DFT results

Calculations on a neutral iridium vacancy defect (v_Ir) in tetragonal IrBa2O4 (#139) (35 atoms/cell) with r2SCAN meta-GGA yield a density of states within about 0.4 eV of the Fermi level of 0.571 states/eV per atom. Calculations on rock-salt GaTe (#225) with DFT-LDA (remark: doubtful) yield a density of states within about 0.4 eV of the Fermi level of 0.471 states/eV per atom. With r2SCAN meta-GGA, we obtain for gallium substituting for aluminum (Ga_Al) (next to 8 Al and 4 Mo) in orthorhombic Al12Mo2TiTa (#69) (substituted fraction x = 1/24) a density of states within about 0.4 eV of the Fermi level of 0.336 states/eV per atom. Calculations on tetragonal GaZn2Pd4Mg (#123) with AM05 yield a density of states within about 0.4 eV of the Fermi level of 0.308 states/eV per atom. Calculations on triclinic MoNbHf4C5N (#1) with DFT (PBEsol) yield a density of states within about 0.4 eV of the Fermi level of 0.395 states/eV per atom and an energy of mixing from Hf4NbMoN6 and Hf4NbMoC6 in the Amm2 structure of 0.726 meV/atom. With DFT (PBEsol), we obtain for a neutral hydrogen interstitial (H_i) in trigonal Ga3BAs4 (#156) (32 atoms/cell) a density of states within about 0.4 eV of the Fermi level of 0.106 states/eV per atom. With r2SCAN+rVV10, we obtain for monoclinic CuFe2Hf2 (#15) a density of states within about 0.4 eV of the Fermi level of 0.933 states/eV per atom. Calculations on Ta5W4Mo (P4/mmm) with SG4 yield a density of states within about 0.4 eV of the Fermi level of 0.760 states/eV per atom. With optB86b-vdW, we obtain for MoPt2 (Cmcm) a density of states within about 0.4 eV of the Fermi level of 0.598 states/eV per atom. With r2SCAN meta-GGA, we obtain for a neutral Al vacancy (13-fold site) in Ir3PtAl4 (P4/mmm) (32-atom cell) a density of states within about 0.4 eV of the Fermi level of 0.241 states/eV per atom. Calculations on phosphorus substituting for nitrogen (P_N) (site 2 of 7) in monoclinic TiZr5HfN7 (#8) (substituted fraction x = 1/21) with r2SCAN meta-GGA yield a density of states within about 0.4 eV of the Fermi level of 0.344 states/eV per atom. With AM05, we obtain for a neutral germanium vacancy defect (v_Ge) (next to 3 Ge and 1 Sn) in monoclinic ordered Sn0.4Ge0.6 (#8) (30 atoms/cell) (remark: doubtful: a label or description may not fit the structure that was computed) a density of states within about 0.4 eV of the Fermi level of 0.244 states/eV per atom. With r2SCAN meta-GGA, we obtain for tetragonal W4TiSi10 (#139) a density of states within about 0.4 eV of the Fermi level of 0.184 states/eV per atom. Calculations on Ti6PdBi (Pm-3) with HSE06 hybrid DFT yield a density of states within about 0.4 eV of the Fermi level of 0.670 states/eV per atom. Calculations on a neutral P vacancy (next to 4 Co and 2 Ni) in Co3NiP4 (Pm) (32-atom cell) with r2SCAN meta-GGA yield a density of states within about 0.4 eV of the Fermi level of 0.453 states/eV per atom. With r2SCAN+SOC, we obtain for neutral antisite gold on the palladium sublattice (Au_Pd) (site 1 of 3) in orthorhombic Ag2AuPd5 (#55) (32 atoms/cell) a density of states within about 0.4 eV of the Fermi level of 0.797 states/eV per atom. With r2SCAN+rVV10, we obtain for a sheet of Ti2MnTe6 a density of states within about 0.4 eV of the Fermi level of 0.390 states/eV per atom, a spin polarisation near the Fermi level of 42.82 % and a largest spin moment on one atom of 3.611 μB. With WC, we obtain for cubic Mo3As (#223) a density of states within about 0.4 eV of the Fermi level of 0.677 states/eV per atom. With HSE06 hybrid DFT, we obtain for germanium substituting for tin (Ge_Sn) (next to 4 Sn) in tetragonal ordered Si0.5Sn0.5 (#119) (10% Ge doping) a density of states within about 0.4 eV of the Fermi level of 0.021 states/eV per atom. Calculations on hafnium substituting for ruthenium (Hf_Ru) in pyrite-type RuO2 (substituted fraction x = 1/8) with HSE06 hybrid DFT yield a density of states within about 0.4 eV of the Fermi level of 0.285 states/eV per atom. With HSE06 hybrid DFT, we obtain for cadmium substituting for gallium (Cd_Ga) in rhombohedral Ga3Zn3Hf (#166) (substituted fraction x = 1/12) a density of states within about 0.4 eV of the Fermi level of 0.261 states/eV per atom. Calculations on zinc substituting for indium (Zn_In) in tetragonal In4Ag2Sc (#123) (substituted fraction x = 1/16) with HSE06 hybrid DFT yield a density of states within about 0.4 eV of the Fermi level of 0.319 states/eV per atom. With OFR2, we obtain for orthorhombic ZnMgCu4Au2 (#21) a density of states within about 0.4 eV of the Fermi level of 0.291 states/eV per atom. With DFT (PBEsol), we obtain for cubic Al4Ni16NbTa3 (#215) a density of states within about 0.4 eV of the Fermi level of 0.824 states/eV per atom and a highest zone-centre vibration of the computed cell of 431.7 cm⁻¹. Calculations on a neutral nickel vacancy defect (v_Ni) (site 1 of 2) in tetragonal Al4Ni2PtRu (#123) (32 atoms/cell) with HSE06 hybrid DFT yield a density of states within about 0.4 eV of the Fermi level of 0.276 states/eV per atom. With HSEsol, we obtain for cobalt substituting for silicon (Co_Si) (site 6 of 9) in trigonal Sn2Si9C (#156) (substituted fraction x = 1/27) a density of states within about 0.4 eV of the Fermi level of 0.147 states/eV per atom. Calculations on a neutral hafnium vacancy defect (v_Hf) (6-fold site) in monoclinic PtHf10Sb5 (#5) (32 atoms/cell) with HSE06 hybrid DFT yield a density of states within about 0.4 eV of the Fermi level of 0.523 states/eV per atom. Calculations on a neutral hafnium vacancy defect (v_Hf) (next to 1 C and 5 N) in tetragonal Hf5CN4 (#139) (50 atoms/cell) with HSE06 hybrid DFT yield a density of states within about 0.4 eV of the Fermi level of 0.205 states/eV per atom. Calculations on 2H-Ag with rev-vdW-DF2 yield a density of states within about 0.4 eV of the Fermi level of 0.282 states/eV per atom. With DFT (PBEsol), we obtain for rhombohedral GaInAg2Y4 (#166) a density of states within about 0.4 eV of the Fermi level of 0.793 states/eV per atom. With r2SCAN+SOC, we obtain for tetragonal LaMg2Si2 (#123) a density of states within about 0.4 eV of the Fermi level of 0.318 states/eV per atom. Calculations on Ge substituting for As (site 3 of 5) in Mo4P3As5 (Cm) (1 in 15) with HSE06 hybrid DFT yield a density of states within about 0.4 eV of the Fermi level of 0.209 states/eV per atom.